GaRh2V (P4/mmm, No. 123) was studied in PET-MAD-S 1.6 (machine-learned potential), where its formation energy equals -0.55 eV atom⁻¹.